crystal	case	method	remark	common logarithm of the fraction of sites occupied by the intact molecule at equilibrium at 250 °C, disregarding reactions
amorphous SiO2 with 4.1 OH per nm²	trichloro(cyclopentadienyl)hafnium adsorbed on a full inhibitor layer of (dimethylamino)trimethylsilane (bound by SiMe3(NMe2) + H* → SiC3H9* + C2H7N; 2.8 per nm²), less one molecule per cell,, 1.45 nm² cell, gas at 10 Pa	transition-state theory on ωB97M-V//r2SCAN+rVV10	not checked against measurements; one patch of a glass that a learned potential made; the slab has a lower form; with estimated vibrations	-6.6